Compound, Space group, Case, Theory, Calculated electronic band gap [eV]
CdBiSe2Cl, -, sheet, HSE06@PBE, 1.45
InAlSb₂, #160, "-3% strain along the [0001] axis, no transverse cell relaxation", r2SCAN meta-GGA, 0.90